Calculated properties

With LDA, we obtain for H<sub>O</sub> (4-fold site) in ferroelectric orthorhombic HfO<sub>2</sub> (1 in 16) (remark: doubtful: it includes the strain energy of another functional's geometry) an energy of substitution of 6.5 eV. Calculations on the thallium cadmium mercury selenide Tl<sub>4</sub>CdHgSe<sub>4</sub> (P2/m) with GGA-PBEsol yield an atomic volume of 29 Å³/atom. Calculations on GaAlAsSb (Pmc2<sub>1</sub>) with GGA-PBEsol yield an atomic volume of 26 Å³/atom. With HSEsol, we obtain for the Ca-Zn compound CaZn<sub>11</sub> (I4<sub>1</sub>/amd) a density of states within about 0.4 eV of the Fermi energy of 0.164 states/eV per atom. With LDA, we obtain for Ni5Cu3In4 (P2/m) a density of states within about 0.4 eV of the Fermi energy of 0.514 states/eV per atom. Calculations on PdF5 (C2/c) with TM yield a density of states within about 0.4 eV of the Fermi energy of 0.863 states/eV per atom. With BEEF-vdW, we obtain for the (11-20) surface of HgZn3STe3 (P3m1) (8.5 Å film) (remark: doubtful: it includes the strain energy of another functional's geometry) a surface energy σ of 0.1 J/m². With r²SCAN+SOC, we obtain for Zr<sub>4</sub>SiC<sub>2</sub>P(11-20) surface (P-6m2) (8.4 Å film) a density of states within about 0.2 eV of the Fermi energy of 0.324 states/eV per atom.